{"compound": "NiCu3", "space_group": "C2/m, No. 12", "method": "r2SCAN", "resistivity–mean free path product along the worst axis [×10⁻¹⁶ Ω m²]": 8.75}
{"compound": "MgCuAg14", "space_group": "Amm2, No. 38", "method": "r2SCAN", "resistivity–mean free path product along the worst axis [×10⁻¹⁶ Ω m²]": 13.1}
{"compound": "Ba3PtAs4", "space_group": "Immm, No. 71", "method": "r²SCAN+rVV10", "resistivity–mean free path product along the worst axis [×10⁻¹⁶ Ω m²]": 687}
{"compound": "Ca8IrIn2", "space_group": "C2/m, No. 12", "method": "r2SCAN", "resistivity–mean free path product along the worst axis [×10⁻¹⁶ Ω m²]": 40.2}
{"compound": "RhNb4S8", "space_group": "P63/mmc", "method": "r2SCAN", "resistivity–mean free path product along the worst axis [×10⁻¹⁶ Ω m²]": 57.5}
{"compound": "TiTaCrRu", "space_group": "P4mm, No. 99", "method": "r2SCAN", "resistivity–mean free path product along the worst axis [×10⁻¹⁶ Ω m²]": 14.3, "transport spin polarisation [%]": -33}
{"compound": "Fe5Ir", "space_group": "Cmmm, No. 65", "method": "r2SCAN", "resistivity–mean free path product along the worst axis [×10⁻¹⁶ Ω m²]": 11.9, "transport spin polarisation [%]": 51}
{"compound": "La2Mg4FeCu", "space_group": "Amm2, No. 38", "method": "r2SCAN", "resistivity–mean free path product along the worst axis [×10⁻¹⁶ Ω m²]": 35.8, "transport spin polarisation [%]": 20}
{"compound": "CaMg6Zn6", "space_group": "P6/mmm, No. 191", "method": "r2SCAN", "resistivity–mean free path product along the worst axis [×10⁻¹⁶ Ω m²]": 16.5}
{"compound": "Pd8AuBi2", "space_group": "C2/m, No. 12", "method": "r2SCAN", "resistivity–mean free path product along the worst axis [×10⁻¹⁶ Ω m²]": 22.8}
{"compound": "SrRhCuGe2", "space_group": "I-4m2", "method": "r2SCAN", "resistivity–mean free path product along the worst axis [×10⁻¹⁶ Ω m²]": 14.3}
{"compound": "MgPd2Si2", "space_group": "Fmmm", "method": "r2SCAN", "resistivity–mean free path product along the worst axis [×10⁻¹⁶ Ω m²]": 17.0}